Simulation summary

Task: estimate the r2SCAN+rVV10 result for orthorhombic RbPb2NpCl8 (rubidium lead neptunium chloride) in Pmmm, no. 47.
Answer: site moments (Np) 3.75 μB

Task: estimate the r2SCAN result for Zr3TaC4 in Cmmm.
Answer: field gradient Vzz (Ta) -5.09 ×10²¹ V/m², field gradient's asymmetry (Ta) 0.93, quadrupole coupling size (Ta) 390 MHz and highest NQR line (Ta) 75.8 MHz

Task: estimate the r2SCAN result for antiperovskite AlSm3C.
Answer: absorption of a small sphere in water (400 to 700 nm) 14 μm²/μm³ and absorption of a small sphere in water (700 to 1350 nm) 5.3 μm²/μm³

Task: estimate the r2SCAN+rVV10 result for triclinic ZnS2O6·6H2O in P-1, no. 2.
Answer: distance to the next valence band 0.11 eV

Task: estimate the r2SCAN result for monoclinic Mg2NbN3 (magnesium niobium nitride) in C2/c, no. 15.
Answer: field gradient Vzz (Mg) -0.39 ×10²¹ V/m², field gradient's asymmetry (Mg) 0.96, quadrupole coupling size (Mg) 1.88 MHz, highest NQR line (Mg) 0.500 MHz, field gradient Vzz (Nb) 0.99 ×10²¹ V/m² and field gradient's asymmetry (Nb) 0.66

Task: estimate the r2SCAN+U result for triclinic CuNpF6 (copper neptunium fluoride) in P-1, no. 2.
Answer: field gradient Vzz (Cu) -24.0 ×10²¹ V/m², field gradient's asymmetry (Cu) 0.03, quadrupole coupling size (Cu) 127 MHz and highest NQR line (Cu) 63.7 MHz

Q: What does r2SCAN give for tetragonal YPdGa5 intermetallic in P4/mmm, no. 123?
A: The resistivity times mean free path along worst axis is 21.3 ×10⁻¹⁶ Ω m².

Q: What does r2SCAN give for tetragonal HfPdAu intermetallic in I4mm, no. 107?
A: The mean Bader charge (Hf) is 1.86 e, the mean Bader charge (Pd) is -0.82 e and the mean Bader charge (Au) is -1.05 e.

Task: estimate the r2SCAN result for Sc5NbZn4 in P4/mmm.
Answer: interband ε2 (3 eV) 12 and interband ε2 (5 eV) 6.9

Q: What does r2SCAN+rVV10 give for CH8BLiN2O in C2/c?
A: The bulk modulus is 14 GPa.

Q: What does r2SCAN give for orthorhombic La2Mg4NiCu intermetallic in Amm2, no. 38?
A: The reflectance (450 nm) is 60 %, the reflectance (550 nm) is 65 %, the reflectance (633 nm) is 65 % and the reflectance (650 nm) is 65 %.

Task: estimate the r2SCAN + spin-orbit coupling result for RbLaSe2 in P63/mmc.
Answer: valence spin splitting 0.00 meV, valence spin splitting coefficient α 0.00 eV Å, conduction spin splitting 0.00 meV and conduction spin splitting coefficient α 0.00 eV Å